- gaseous CrMe2, name: dimethylchromium: G0W0@ωB97X-D3(BJ)//ωB97X-D3(BJ) (remark: not checked against measurements) vertical ionization energy from occupied level 1 (counted from the HOMO, degenerate levels as one) 8.2 eV, vertical ionization energy from occupied level 2 (counted from the HOMO, degenerate levels as one) 8.7 eV, vertical ionization energy from occupied level 3 (counted from the HOMO, degenerate levels as one) 8.9 eV, vertical ionization energy from occupied level 4 (counted from the HOMO, degenerate levels as one) 9.0 eV, vertical ionization energy from occupied level 5 (counted from the HOMO, degenerate levels as one) 9.3 eV, vertical ionization energy from occupied level 6 (counted from the HOMO, degenerate levels as one) 9.8 eV
- Pb2ZrTiO6 (R3m, No. 160), gadolinium substituting for zirconium (Gd_Zr): r2SCAN meta-GGA (remark: this charge state isn't settled) shortest Gd–O separation, defect charge +1 2.14 Å, Gd dopant offset from the lattice site at q = +1 0.30 Å, shortest Gd–O separation, defect charge -1 2.15 Å, Gd dopant offset from the lattice site at q = -1 0.18 Å